Computed values

SOGGA run on Ga3AlN4 in I-42m, neutral missing Ga atom (VGa) (site 2 of 2), 32-atom supercell, referenced to the pure elements finished: energy of formation = 7.29 eV
HSE06 run on Ti3Pd5 in Ibam, neutral missing Ti atom (VTi) (next to 10 Pd and 2 Ti), 32-atom supercell, Pd-rich conditions (remark: doubtful: it includes the strain energy of another functional's geometry) finished: energy of formation = 0.74 eV
SG4 run on AgSn2Sb3 in Cc, neutral missing Sb atom (VSb) (site 3 of 3), 36-atom supercell, referenced to the pure elements (remark: doubtful: it includes the strain energy of another functional's geometry) finished: energy of formation = 0.70 eV
PBEsol run on Sc4PdZnAl2 in R-3m, neutral Zn vacancy, 32-atom cell, from the pure elements finished: energy of formation = 1.83 eV
r2SCAN run on URuAl in P-62m, neutral Al interstitial (Al_i), 27-atom supercell, referenced to the pure elements (remark: doubtful: it includes the strain energy of another functional's geometry) finished: energy of formation = 1.69 eV
HSE06 run on HfSSe, neutral S vacancy in a sheet, 36-atom cell, from the pure elements (remark: doubtful: it includes the strain energy of another functional's geometry) finished: energy of formation = 3.95 eV
AM05 run on Sr3YZn4 in P4/mmm, neutral Zn vacancy (8-fold site), 32-atom cell, from the pure elements (remark: doubtful: it includes the strain energy of another functional's geometry) finished: energy of formation = 0.51 eV
PBEsol run on TaWMo5 in I4mm, neutral missing W atom (VW), 35-atom supercell, referenced to the pure elements finished: energy of formation = 3.89 eV
OFR2 run on Zr5C3N2 in R-3m, neutral H in an interstitial position (H_i), 40-atom supercell, referenced to the pure elements (remark: doubtful: it includes the strain energy of another functional's geometry) finished: energy of formation = 1.09 eV
HSE06 run on Y2SiSe in P4/mmm, neutral missing Y atom (VY) (next to 4 Se and 2 Si), 32-atom supercell, referenced to the pure elements (remark: doubtful: it includes the strain energy of another functional's geometry) finished: energy of formation = 4.42 eV
PET-OMat-S (machine-learned potential) run on MgTi5Ni6 in C2/m, neutral missing Ti atom (VTi) (site 2 of 3), 24-atom supercell, referenced to the pure elements finished: energy of formation = 1.98 eV
PBEsol run on AuAg8In3 in P3m1, neutral In-on-Ag antisite (InAg) (site 3 of 8), 48-atom supercell, referenced to the pure elements finished: energy of formation = -0.41 eV
r2SCAN+rVV10 run on BeHgS2 in R3m, neutral Hg interstitial (Hg_i), 28-atom supercell, referenced to the pure elements finished: energy of formation = 2.67 eV
WC run on InGa4Al3N8 in P3m1, neutral In-on-Ga antisite (InGa) (site 1 of 4), 48-atom supercell, referenced to the pure elements (remark: doubtful: it includes the strain energy of another functional's geometry) finished: energy of formation = 1.57 eV
r2SCAN run on CsKSe5 in Cm, neutral missing Cs atom (VCs), 28-atom supercell, referenced to the pure elements finished: energy of formation = 3.14 eV
r2SCAN run on B6P2AsSb3 in P3m1, neutral missing B atom (VB) (next to 3 As and 1 Sb), 48-atom supercell, referenced to the pure elements finished: energy of formation = 1.69 eV